Computed values

Within HSE06, SrYZn2Ga2 in C2/m is found to have a density of electronic states g(E) within roughly 0.4 eV on either side of the Fermi level of 0.310 states/eV per atom.